SrMg3Pd2 (P6/mmm) was studied in HSE12, where its density of electronic states g(E) within roughly 0.2 eV on either side of the Fermi level equals 0.346 states/eV per atom.
Within BEEF-vdW, cubic TaRu$_2$Al (Fm$\bar{3}$m, #225) (on the lattice of TaCo2Al) is found to have a density of electronic states g(E) within roughly 0.2 eV on either side of the Fermi level of 0.045 states/eV per atom.
HfTiCo2W2 (Imm2) was studied in r2SCAN+rVV10, where its density of electronic states g(E) within roughly 0.2 eV on either side of the Fermi level equals 1.123 states/eV per atom.
cubic Mo$_3$Ni (Pm$\bar{3}$n, #223) was studied in TM, where its density of electronic states g(E) within roughly 0.2 eV on either side of the Fermi level equals 1.065 states/eV per atom.
tetragonal VZn$_2$Al (P4/mmm, #123) was studied in HSE06, where its density of electronic states g(E) within roughly 0.2 eV on either side of the Fermi level equals 0.218 states/eV per atom, its average v$_F$ equals 6.369 10⁵ m/s, its VRH shear modulus G equals 86.53 GPa, its isotropic Young's modulus in the Voigt–Reuss–Hill (VRH) scheme equals 211.3 GPa, its c$_{11}$ equals 231.7 GPa and its c$_{12}$ equals 77.36 GPa.
Within r2SCAN+SOC, TaMo3 (Cmcm) is found to have a density of electronic states g(E) within roughly 0.2 eV on either side of the Fermi level of 0.460 states/eV per atom.
hexagonal Zn$_3$Ru (P6$_3$/mmc, #194) was studied in HSE06, where its density of electronic states g(E) within roughly 0.2 eV on either side of the Fermi level equals 0.323 states/eV per atom.
tetragonal tantalum digermanide (I4/mmm, #139) (on the lattice of MoGe2) was studied in LDA (VWN), where its density of electronic states g(E) within roughly 0.2 eV on either side of the Fermi level equals 0.265 states/eV per atom and its average v$_F$ equals 8.017 10⁵ m/s.
tetragonal PdNiGaAl (P4mm, #99) was studied in r2SCAN, where its density of electronic states g(E) within roughly 0.2 eV on either side of the Fermi level equals 0.349 states/eV per atom, its average v$_F$ equals 7.985 10⁵ m/s, its isotropically averaged Drude plasma energy equals 7.304 eV, its in-plane Drude plasma frequency equals 7.387 eV, its c-axis Drude plasma frequency equals 7.137 eV and its orientation-averaged ρλ product equals 8.181 10⁻¹⁶ Ω m².
Within r2SCAN, cubic W$_2$Rh (Fd$\bar{3}$m, #227) is found to have a density of electronic states g(E) within roughly 0.2 eV on either side of the Fermi level of 0.625 states/eV per atom, a VRH shear modulus G of 91.33 GPa, an isotropic Young's modulus in the Voigt–Reuss–Hill (VRH) scheme of 245.5 GPa, a c$_{11}$ of 366.5 GPa, a c$_{12}$ of 210.3 GPa and a c$_{44}$ of 101.4 GPa.
tetragonal ZrIr$_2$Zn (P4/mmm, #123) (-0.75% biaxial strain in the (110) plane) was studied in PBEsol, where its density of electronic states g(E) within roughly 0.2 eV on either side of the Fermi level equals 0.220 states/eV per atom, its average v$_F$ equals 5.736 10⁵ m/s, its total energy per atom referenced to zero strain equals 2.357 meV atom⁻¹ and its average in-plane normal stress (+ tensile, − compressive) equals -3.221 GPa.
Sc2PtAg (P4/mmm) was studied in PBEsol (remark: doubtful), where its density of electronic states g(E) within roughly 0.2 eV on either side of the Fermi level equals 0.729 states/eV per atom.
B19 TiPd (+2.25% shear strain between [001] and [100]) was studied in r2SCAN+SOC, where its density of electronic states g(E) within roughly 0.2 eV on either side of the Fermi level equals 1.040 states/eV per atom, its average v$_F$ equals 3.220 10⁵ m/s, its total energy per atom referenced to zero strain equals 0.791 meV atom⁻¹ and its shearing stress (τ) equals 0.792 GPa.
orthorhombic V$_5$Pd (Cmmm, #65) was studied in MS-PBEl, where its density of electronic states g(E) within roughly 0.2 eV on either side of the Fermi level equals 0.914 states/eV per atom.
monoclinic Sc$_2$Zn$_3$Al (Cm, #8) was studied in SG4, where its density of electronic states g(E) within roughly 0.2 eV on either side of the Fermi level equals 0.731 states/eV per atom.
LuZrTi2P2 (I4mm) (+1.5% biaxial strain in the (001) plane, other dimensions held) was studied in r2SCAN+D3(BJ), where its density of electronic states g(E) within roughly 0.2 eV on either side of the Fermi level equals 0.700 states/eV per atom, its total energy per atom referenced to zero strain equals 7.726 meV atom⁻¹ and its average in-plane normal stress (+ tensile, − compressive) equals 4.750 GPa.
Within HSE06, orthorhombic RuAu$_3$ (Cmmm, #65) (on the lattice of RuRh3) is found to have a density of electronic states g(E) within roughly 0.2 eV on either side of the Fermi level of 0.482 states/eV per atom and an average v$_F$ of 5.073 10⁵ m/s.
Ti2Zr2GeSi (P4mm) was studied in OFR2 (remark: doubtful: the average over energy may be far from the value at the Fermi level itself, and can even change the other way), where its density of electronic states g(E) within roughly 0.2 eV on either side of the Fermi level equals 0.848 states/eV per atom.
trigonal Pt$_3$Ge$_2$ (P$\bar{3}$m1, #164) was studied in WC (remark: doubtful: the cells may differ in a second way, such as a distortion that only some of them made, so their differences needn't come from the stated change), where its density of electronic states g(E) within roughly 0.2 eV on either side of the Fermi level equals 0.404 states/eV per atom.
Within vdW-DF-cx, orthorhombic VZn$_3$ (Cmcm, #63) is found to have a density of electronic states g(E) within roughly 0.2 eV on either side of the Fermi level of 0.612 states/eV per atom, a spin polarization near the Fermi level of -18.95 % and a highest spin magnetic moment among all atomic sites of 0.654 Bohr magnetons.
Within LDA, γ-TiCu (+3% biaxial strain in the (110) plane) is found to have a density of electronic states g(E) within roughly 0.2 eV on either side of the Fermi level of 0.632 states/eV per atom, an average v$_F$ of 3.808 10⁵ m/s, a total energy per atom referenced to zero strain of 20.55 meV atom⁻¹ and an average in-plane normal stress (+ tensile, − compressive) of 7.889 GPa.
Within optB86b-vdW, tetragonal CaIrSn (P4/nmm, #129) (+3% biaxial strain in the (001) plane) is found to have a density of electronic states g(E) within roughly 0.2 eV on either side of the Fermi level of 0.651 states/eV per atom.
orthorhombic Y$_2$AsSe (Pmmn, #59) was studied in r2SCAN, where its density of electronic states g(E) within roughly 0.2 eV on either side of the Fermi level equals 0.282 states/eV per atom, its VRH shear modulus G equals 53.02 GPa, its isotropic Young's modulus in the Voigt–Reuss–Hill (VRH) scheme equals 130.7 GPa, its VRH Poisson's ratio equals 0.232, its longitudinal sound speed in the polycrystalline material equals 5.184 km/s and its transverse acoustic velocity v$_T$ in polycrystalline form equals 3.061 km/s.
Within LDA, tetragonal Ba$_2$Sr$_2$Pd (P4/mmm, #123) (remark: doubtful: the cell isn't fully relaxed) is found to have a density of electronic states g(E) within roughly 0.2 eV on either side of the Fermi level of 0.886 states/eV per atom.